{"compound": "aqueous cleavage of the Si-O bond of SiF3-OB(OH)3⁻ (a cluster model of borosilicate glass) by HF with H3O⁺", "system": "3 further explicit waters, etchant at 1 mol/L, its parts already together, associative path", "method": "ωB97M-V/SMD//B3LYP-D4", "remark": "this method missed its lab check; the change with temperature is unreliable", "overall free-energy barrier ΔG‡ (80 °C, largest climb from the reactants or any earlier minimum) [kJ mol⁻¹]": 25.7, "log₁₀(k_TST/s⁻¹) per bond (80 °C, [preassociated etchant] = 1 M)": 9.1}
{"compound": "NH4⁺-assisted Ti–O cleavage by aqueous HF2⁻ in the Ti(OH)3-OTi(OH)3 model of TiO2", "system": "3 further explicit waters, etchant at 1 mol/L, its parts already together, a path on which the metal first binds the new group", "method": "ωB97M-V/SMD//B3LYP-D4", "remark": "this method missed its lab check; the change with temperature is unreliable; the metal has fewer neighbors than in many solids, so may react far more easily than its film; the metal may hold too few waters; ωB97M-V's barriers on metals are below measured ones; forms with a further bridge, which can be much lower, were left out", "overall free-energy barrier ΔG‡ (80 °C, largest climb from the reactants or any earlier minimum) [kJ mol⁻¹]": 53.9, "log₁₀(k_TST/s⁻¹) per bond (80 °C, [preassociated etchant] = 1 M)": 4.9}
{"compound": "the aqueous cleavage of the Nb-O bond of NbO(OH)2-ONbO(OH)2 (a cluster model of Nb2O5) by water", "system": "3 further explicit waters, in pure water, hydrolysis", "method": "ωB97M-V/SMD//B3LYP-D4", "remark": "this method missed its lab check; the change with temperature is unreliable; the metal has fewer neighbors than in many solids, so may react far more easily than its film; the metal may hold too few waters; ωB97M-V's barriers on metals are below measured ones; forms with a further bridge, which can be much lower, were left out", "overall free-energy barrier ΔG‡ (80 °C, largest climb from the reactants or any earlier minimum) [kJ mol⁻¹]": 52.7, "log10 of the per-bond transition state theory rate in s⁻¹ at 80 °C in pure H2O": 5.1, "overall free-energy barrier ΔG‡ (160 °C, largest climb from the reactants or any earlier minimum) [kJ mol⁻¹]": 60.2, "log10 of the per-bond transition state theory rate in s⁻¹ at 160 °C in pure H2O": 5.7}
{"compound": "the aqueous cleavage of the Al-O bond of Al(OH)2(H2O)-OAl(OH)2(H2O) (a cluster model of Al2O3) by HCl", "system": "3 further explicit waters, etchant at 1 mol/L, its parts already together, a path on which the metal first binds the new group", "method": "ωB97M-V/SMD//B3LYP-D4", "remark": "this method missed its lab check; the change with temperature is unreliable; the metal has fewer neighbors than in many solids, so may react far more easily than its film; the metal may hold too few waters; ωB97M-V's barriers on metals are below measured ones; forms with a further bridge, which can be much lower, were left out", "overall free-energy barrier ΔG‡ (80 °C, largest climb from the reactants or any earlier minimum) [kJ mol⁻¹]": 62.8, "log₁₀(k_TST/s⁻¹) per bond (80 °C, [preassociated etchant] = 1 M)": 3.6}
{"compound": "cleavage of the Si–C bond in Si(OH)3-CH2SiH3 (model cluster for SiC or SiCO) by aqueous F⁻", "system": "2 further explicit waters, etchant at 1 mol/L, associative path", "method": "ωB97M-V/SMD//B3LYP-D4", "remark": "this method missed its lab check; the change with temperature is unreliable", "overall free-energy barrier ΔG‡ (80 °C, largest climb from the reactants or any earlier minimum) [kJ mol⁻¹]": 126.8, "log10 of the per-bond transition state theory rate in s⁻¹ at 80 °C in 1 M etchant": -5.9}
{"compound": "oxidation of the Si-Si bond in the silicon cluster model Si(OH)3-SiH3 by HOCl in aqueous solution", "system": "3 further explicit waters, etchant at 1 mol/L, one-step oxidation", "method": "ωB97M-V/SMD//B3LYP-D4", "remark": "this method missed its lab check; the change with temperature is unreliable", "overall free-energy barrier ΔG‡ (80 °C, largest climb from the reactants or any earlier minimum) [kJ mol⁻¹]": 86.4, "log10 of the per-bond transition state theory rate in s⁻¹ at 80 °C in 1 M etchant": 0.1}
{"compound": "the aqueous cleavage of the Mo-O bond of MoO2(OH)-OMoO2OH (a cluster model of MoO3) by NH3", "system": "3 further explicit waters, etchant at 1 mol/L, a path on which the metal first binds the new group", "method": "ωB97M-V/SMD//B3LYP-D4", "remark": "this method missed its lab check; the change with temperature is unreliable; the metal has fewer neighbors than in many solids, so may react far more easily than its film; the metal may hold too few waters; ωB97M-V's barriers on metals are below measured ones; forms with a further bridge, which can be much lower, were left out", "overall free-energy barrier ΔG‡ (80 °C, largest climb from the reactants or any earlier minimum) [kJ mol⁻¹]": 66.2, "log10 of the per-bond transition state theory rate in s⁻¹ at 80 °C in 1 M etchant": 3.1}
{"compound": "aqueous cleavage of the Si-H bond of Si(SiH3)3-H (a cluster model of silicon) by OH⁻ with N(CH3)4⁺", "system": "3 further explicit waters, etchant at 1 mol/L, its parts already together, associative path", "method": "ωB97M-V/SMD//B3LYP-D4", "remark": "this method missed its lab check; the change with temperature is unreliable", "overall free-energy barrier ΔG‡ (80 °C, largest climb from the reactants or any earlier minimum) [kJ mol⁻¹]": 85.1, "log₁₀(k_TST/s⁻¹) per bond (80 °C, [preassociated etchant] = 1 M)": 0.3}